1. amorphous-phase In<sub>2</sub>O<sub>3</sub>, metal with a share of the trapped electrons at an O vacancy holding one H (charge -1; with two electrons trapped on metals): DFT (r2SCAN) (remark: such values missed their lab check, which had only other elements; a learned potential made the glass; most sites may ionize in a larger cell; some sites aren't minima in HSE06; some sites include a lasting rearrangement of the glass; most sites are probably less stable than at charge +1) ¹¹⁵In NMR quadrupolar coupling magnitude abs(C_Q), averaged over the 5 sites with 5 In–O bonds each 172 MHz
2. amorphous InGaZnO4 of low density (4.75 g/cm³), metal atom (of those within 4 Å) whose 1s level changes most at an O vacancy (charge +2): LAK on r2SCAN geometries (remark: such values missed their lab check, which had only other elements; a learned potential made the glass; some sites aren't minima in HSE06; some sites include a lasting rearrangement of the glass) average magnitude of C_Q = e²qQ/h for ¹¹⁵In over 14 sites where the species is In 326 MHz, smallest ¹¹⁵In NMR quadrupolar coupling magnitude C_Q among 14 sites where the atom in question is indium 171 MHz, max. absolute ¹¹⁵In QCC (C_Q, 14 In sites) 594 MHz, ¹¹⁵In C_Q magnitude std. dev. (1σ, 14 In sites) 114 MHz, ¹¹⁵In NMR quadrupolar coupling magnitude abs(C_Q), averaged over the 4 sites with 5 In–O bonds each 217 MHz